{"compound": "GaAl2N3 (gallium aluminum nitride)", "space_group": "P31m, no. 157", "method": "PBEsol", "remark": "without LO-TO splitting", "highest optical phonon frequency at Γ [cm-1]": 711}
{"compound": "Hf3VC4", "space_group": "Pm-3m", "method": "GAM", "electronic density of states near the Fermi level (within about 0.2 eV) [states/eV per atom]": 0.347, "polycrystalline shear modulus in the Voigt-Reuss-Hill approximation [GPa]": 170.3, "Hill-averaged Young's modulus [GPa]": 411.2, "elastic stiffness coefficient c11 [GPa]": 493.2, "elastic stiffness coefficient c12 [GPa]": 104.8, "elastic stiffness coefficient c44 [GPa]": 156.0}